First-principles data

formula, theory, incompressibility [GPa], expt.
chlorargyrite (silver(I) chloride), r²SCANh, 50, "bulk modulus = 43.41 GPa (rock salt, 295 K, adiabatic, from single-crystal elastic constants, ultrasonic pulse)"